DFT results

- TiNb2 (I4/mmm), neutral Ti vacancy, 27-atom cell, Nb-rich: HSE (remark: doubtful: it includes the strain energy of another functional's geometry) E$_{f}$ 2.3 eV
- C4 Mo1 Ti3 (R-3m, #166): HSE calculated band gap 0.0 eV
- Ni1 S6 Ti3 (P-31c, #163), point defect Hf$_{\mathrm{Ti}}$ (site 2 of 2), on 1 of 12 sublattice sites: HSE substitution energy -0.3 eV
- In3Al2AsSb4 (I-4m2), S substituting for As, 1 in 5: GGA-PBEsol calculated energy gap between occupied and unoccupied states 0.000 eV
- Li2TlAsS4 (I-42m), (100) surface, 16.5 Å film: PET-MAD-S 1.6 (machine-learned potential) surface energy per unit area 0.3 J m-2
- Ni2 Si1 (P-62m, #189), point defect In$_{\mathrm{Si}}$ (11-fold site), on 1 of 9 sublattice sites: r²SCAN+rVV10 substitution energy 1.9 eV
- Nb1 Ni2 Ti1 Zn2 (P-3m1, #164): r²SCAN average volume per atom 13 Å³ per atom
- Al2O3 (Pbcn), Pd substituting for Al, 1 in 16: r²SCAN+D3(BJ) calculated energy gap between occupied and unoccupied states 1.125 eV
- C1 Mg1 N2 (P6$_{3}$/mmc, #194), point defect In$_{\mathrm{Mg}}$, on 1 of 18 sublattice sites: DFT-LDA (remark: doubtful: it includes the strain energy of another functional's geometry) substitution energy 4.1 eV
- Ta1 Ti1 W1 (11-20) (P3m1, #156), thickness t = 4.5 Å: GGA-PBEsol surface energy per unit area 2.6 J m-2
- HfZr2Cr2N5 (C2/m), neutral Zr vacancy, 30-atom cell: GGA-PBEsol N(E) within ~0.4 eV of E$_{F}$ 0.278 states/eV per atom, spin polarization near E$_{F}$ -5.01 %, net spin magnetic moment per cell 14.49 μ_B, maximum atom-resolved spin moment 2.256 μ_B
- Co4 Ni1 (I4/m, #87): GGA-PBEsol C$_{13}$ 193.4 GPa, C$_{33}$ 329.1 GPa, C$_{44}$ 169.9 GPa, maximum atom-resolved spin moment 1.654 μ_B, VRH Poisson's ratio 0.291, polycrystalline longitudinal sound velocity 6.483 km s⁻¹